{"compound": "LaMn2SiGeC", "space_group": "P4mm", "method": "r²SCAN", "C13 [GPa]": 43.40, "C33 [GPa]": 179.7, "C44 [GPa]": 69.11, "largest local spin magnetic moment μ_spin [μB]": 3.001, "ν_H": 0.193, "longitudinal wave speed c_L in a polycrystal [km/s]": 5.502}
{"compound": "tetragonal In₃Os", "space_group": "P4₂/mnm, no. 136", "method": "r²SCAN", "C13 [GPa]": 75.10, "C33 [GPa]": 139.2, "C44 [GPa]": 71.23, "ν_H": 0.261, "longitudinal wave speed c_L in a polycrystal [km/s]": 4.341, "speed of sound (shear waves, polycrystal) [km/s]": 2.467}
{"compound": "Ti3Co5", "space_group": "P4/mmm", "method": "r²SCAN", "C13 [GPa]": 107.8, "C33 [GPa]": 271.4, "C44 [GPa]": 97.71, "largest local spin magnetic moment μ_spin [μB]": 1.670, "ν_H": 0.262, "longitudinal wave speed c_L in a polycrystal [km/s]": 6.381}
{"compound": "tetragonal BiBaCs", "space_group": "P4/nmm, no. 129", "system": "at 3 GPa", "method": "r²SCAN", "C13 [GPa]": 19.11, "C33 [GPa]": 34.67, "C44 [GPa]": 0.96, "ν_H": 0.420, "longitudinal wave speed c_L in a polycrystal [km/s]": 2.196, "speed of sound (shear waves, polycrystal) [km/s]": 0.814}